Simulation summary

Compound & Symmetry & System & Method & Remark & Result \\
\hline
tetragonal NaYTiNbO$_6$F & P4$_1$22, No. 91 & (2 1 0) facet & HSE06, as a correction to r²SCAN & a learned potential puts a cut that couldn't be used 0.18 J/m² lower; the crystal distorts in a learned potential & electron affinity (EA) from the HSE06 hybrid functional 2.60 eV; ionisation energy (IE) of the most stable crystal face calculated with HSE06 7.15 eV \\
NaYP2S6(011) surface & P-1 & - & HSE06, as a correction to r²SCAN & - & electron affinity (EA) from the HSE06 hybrid functional 2.89 eV; ionisation energy (IE) of the most stable crystal face calculated with HSE06 6.46 eV \\
monoclinic neodymium gadolinium aluminum oxide Nd$_3$GdAl$_4$O$_{12}$ & Pm, No. 6 & (1 2 1) facet & HSE06, as a correction to r²SCAN & 4f levels left out & electron affinity (EA) from the HSE06 hybrid functional 2.20 eV; HSE06 depth of the valence band maximum below the vacuum level 7.79 eV \\
monoclinic ordered Ge$_{0.05}$Si$_{0.95}$C & Pm, No. 6 & (0 1 0) facet & HSE06, as a correction to r²SCAN+rVV10 & - & electron affinity (EA) from the HSE06 hybrid functional 3.06 eV \\